Simulation summary

the reaction MoO2F2(g) + 3 H2(g) → Mo(s) + 2 H2O(g) + 2 HF(g) by optB88-vdW//rev-vdW-DF2 (remark: this method missed its lab check, putting depositions too far uphill) -> electronic energy of reaction 0.78 eV, reaction free energy at 200 °C with each gas at 1 bar 1.12 eV, reaction free energy at 300 °C with each gas at 1 bar 1.08 eV, reaction free energy at 400 °C with each gas at 1 bar 1.06 eV
reaction Ru(acac)2(CO)2(g) + 2 CH3OH(g) → Ru(s) + 9/2 C2H4(g) + 3 CO2(g) + 2 HCHO(g), acac: acetylacetonate by rev-vdW-DF2 (remark: this method missed its lab check, putting depositions too far uphill) -> electronic energy of reaction 4.46 eV, reaction free energy at 200 °C with each gas at 1 bar -0.73 eV, reaction free energy at 300 °C with each gas at 1 bar -1.69 eV, reaction free energy at 400 °C with each gas at 1 bar -2.64 eV